Calculated properties

At the a fit to the RPA's screening (on r2SCAN's bands) level, CaTe3Zn2 (Cc, No. 9) shows an inverse range of the screening of 1.14 Å⁻¹.
According to r²SCAN, the (101) surface plane of Au4HfMg (C2/m, No. 12) has a work function of 4.52 eV.
According to r²SCAN, the (10-12) surface plane of B8 aluminum phosphide has a surface energy of 0.77 J/m2.
At the r²SCAN level, an interstitial H atom in MoW7 (R-3m, No. 166) shows a binding energy of one added H atom of -0.78 eV, a volume that one added H atom takes up of 2.8 Å³ and a change of the cell's net moment with one H atom added of 0.00 μB.
At the HSE06 with spin-orbit coupling where it matters, averaged at 300 K, over all directions level, BSb (F-43m) shows a mean hole mass in HSE06 of 0.30 mₑ.
At the r²SCAN level, the (10-10) surface plane of AgF6LiTi (P-31c, No. 163) shows a surface energy of 0.29 J/m2.
According to r²SCAN, AsCZr3 (Cmcm, No. 63) has a density of 6.93 g/cm³, an energy above competing phases of -44 meV/atom, a cohesive energy of 6.61 eV/atom and a states at Fermi level of 0.39 per eV per atom.
According to HSE06, CaCl6Rb4 (R-3c, No. 167) has a calculated band gap of 6.45 eV.
According to r2SCAN+U, the (121) surface plane of perovskite ErO3V has an adsorption energy of H on an anion of -0.21 eV.
At the r²SCAN level, V20FeSi4C7 (Cmm2) (remark: the magnetic order is undecided) shows a largest atomic moment of 1.39 μB, a magnetisation of 0.05 T, a size of the spin polarisation at Fermi level of 4 % and a lead of parallel spins over the best other order of -6 meV per magnetic atom.
According to r²SCAN, the (10-12) surface plane of OSb3Zr5 (P6_3/mcm, No. 193) has a surface energy of 1.06 J/m2.
According to r2SCAN (on a learned potential's structures, which DFT didn't relax again where its forces were small, with any size correction from that potential's own relaxations), cubic perovskite KO3Pa has a migration barrier for O by vacancies in all three directions of 0.66 eV.
According to r²SCAN, C5NbZr4 (I4/mmm, No. 139) (remark: 100% if the elements aren't told apart) has a share of the equilibrium shape on its main form of face of 68 %.
According to r2SCAN+rVV10, the (100) surface plane of BiClHgO2 (P2_1/m, No. 11) has an ionization potential of 6.83 eV.
According to r²SCAN, a dilute solid solution of niobium in NTi4 (Cmmm, No. 65) has a heat of solution of Nb of 0.29 eV, a heat of solution of Nb at saturation of 0.29 eV and a change of volume by one atom of Nb of 1.6 Å³.
According to r²SCAN, orthorhombic CaHfO3 (Pnma) (elements: metals) has an energy of the cheapest swap of two unlike atoms of 2.39 eV.